{"formula": "Fm-3m HfN(100) on Fm-3m HfC(100)", "xc": "r2SCAN+rVV10", "work of separation [J/m2]": 4.56, "shortest film–substrate distance [Å]": 2.22, "contact potential [eV]": -1.90}